Simulation summary

A substitutional Nb dopant in diamond cubic Si in Fd-3m (charge 0, spin 1/2, about D2d symmetry, nucleus: Nb with 4 Si at 2.51 to 2.52 Å, part of the defect and with the most spin) was studied in DD-PBE0 on HSE06 geometries (remark: transition-metal guests' couplings missed their lab check; the orbital term is left out, and may be large), where its A_dip(⁹³Nb) in the convention A∥ = A_iso + 2A_dip equals -59.0 MHz.
Within PBEsol on HSE06 geometries, a Nb-for-Si substitution in quartz (SiO2) in P3221 (charge 0, spin 1/2, about C2 symmetry, nucleus: Nb with 4 O at 1.89 to 1.90 Å, part of the defect and with the most spin) (remark: transition-metal guests' couplings missed their lab check; the orbital term is left out, and may be large) is found to have an A_dip(⁹³Nb) in the convention A∥ = A_iso + 2A_dip of 80.4 MHz.